* Nb₃SeI₃Br₄ (space group P3m1, #156): HSE06 calculated smallest direct band-gap energy E_g,dir 1.48 eV, calculated band-gap energy (incl. SOC) 1.37 eV, calculated minimum vertical band gap in the presence of SOC 1.37 eV